| Crystal | Space group | Functional | Result |
|---|---|---|---|
| Ba2MgIn2 | C2/m | DFT (r2SCAN) | elastic tensor component C46 -1.4 GPa |
| TaNb6Zn | Pm-3 | DFT (r2SCAN) | elastic tensor component C11 250 GPa; elastic tensor component C12 136 GPa; elastic tensor component C44 52.8 GPa |
| CsRe3O6F10 | P-1 | DFT (r2SCAN) | elastic tensor component C11 15.7 GPa; elastic tensor component C12 5.2 GPa; elastic tensor component C13 9.0 GPa; elastic tensor component C22 18.7 GPa; elastic tensor component C23 5.7 GPa; elastic tensor component C33 18.8 GPa |
| LaCoF5 | C2/c | r²SCAN+U | elastic tensor component C44 25.5 GPa; elastic tensor component C55 51.6 GPa; elastic tensor component C66 12.6 GPa; elastic tensor component C15 54.4 GPa; elastic tensor component C25 -21.5 GPa; elastic tensor component C35 -18.8 GPa |
| monoclinic FeNbO4 | C2/m, No. 12 | r²SCAN+U | elastic tensor component C46 -1.8 GPa |
| α-Zr2O(PO4)2 | - | DFT (r2SCAN) | elastic tensor component C11 129 GPa; elastic tensor component C12 77.0 GPa; elastic tensor component C13 24.2 GPa; elastic tensor component C22 389 GPa; elastic tensor component C23 57.9 GPa; elastic tensor component C33 138 GPa |
| monoclinic Sr2In2Ga | C2/m, No. 12 | DFT (r2SCAN) | elastic tensor component C46 1.8 GPa |
| monoclinic C11H13NO | P2_1, No. 4 | r²SCAN+rVV10 | elastic tensor component C44 7.8 GPa; elastic tensor component C55 8.6 GPa; elastic tensor component C66 6.7 GPa; elastic tensor component C15 0.9 GPa; elastic tensor component C25 -1.8 GPa; elastic tensor component C35 2.5 GPa |